First-principles data

* Sn at the [1-210](10-11) STGB in hcp Ru (tilt axis [1-210], boundary plane (10-11)), substituting for Ru 1.9 Å from the boundary plane, one solute atom per 0.66 nm²: DFT-r2SCAN (remark: this method missed its lab check) segregation energy relative to a substitutional site in bulk Ru (negative = favorable segregation) -0.11 eV
* Co at the coincidence interface of Ru(0001) with β-Si3N4(0001), substituting for Ru 1.2 Å from the interface plane, one solute atom per 1.58 nm², matched at 25:3 surface cells, rotated by 30°, Si3N4 strained by 2.6% and 2.6%: DFT-r2SCAN (remark: not checked against measurements; an idealized interface, with no sites tried inside the Si3N4) segregation energy relative to a substitutional site in bulk Ru (negative = favorable segregation) -0.68 eV